formula; system; functional; remark; result
a 2-atom Nb cluster on Al(111); lowest flat-lying form; r²SCAN+rVV10; -; "shortest Nb-Nb bond length in the cluster 2.30 Å; min. distance to a surface aluminum atom 2.58 Å; Σm_Hirshfeld over the cluster atoms (spin only) 0.0 μB; binding energy of the cluster to the surface, relative to the free cluster in the same frozen geometry (positive if bound) 6.26 eV"
a 2-atom Nb cluster on Ru(0001), with a quarter layer of O in hcp hollows (2×2); lowest form found, including any reaction with the surface; r²SCAN+rVV10; "it reacts with the surface, and a lower structure may well be missing; the slab's magnetism may be an artefact"; "shortest Nb-Nb bond length in the cluster 3.04 Å; min. distance to a surface oxygen atom 1.80 Å; total Bader charge of the cluster 3.72 e; Σm_Hirshfeld over the cluster atoms (spin only) 0.0 μB; binding energy of the cluster to the surface, relative to the free cluster in the same frozen geometry (positive if bound) 15.01 eV"